Computed values

formula & symmetry & system & method & remark & average volume per atom [A^3/atom] \\
\hline
Cd3SnTe4 & I4/mmm & - & PET-OMAD-S (machine-learned potential) & - & 27.8 \\
tetragonal Al$_2$SbAs & #115 & - & PBE & doubtful & 26.8 \\
rhombohedral Li$_4$CaCdGe$_2$ & #166 & +1% equibiaxial strain in (0001) & PBE & - & 18.3 \\
hexagonal SnSiO$_4$ & #187 & - & rigid-ion Morse (force field) & - & 22.5 \\